{"compound": "[Ru(C5HF6O2)(H2O)4]2+ in water", "system": "octahedral, doublet, ligand bound by 2 carbonyl O; ligand, in any protonation state: hexafluoroacetylacetonate", "method": "B3LYP-D4/C-PCM with 12 explicit outer waters", "mean bond length from Ru to the ligand's carbonyl O [Å]": 2.000, "Ru–water bond distance (avg.) [Å]": 2.054, "number of H-bonds donated by the solute to the outer waters": 8, "number of H-bonds accepted from outer-shell waters": 2}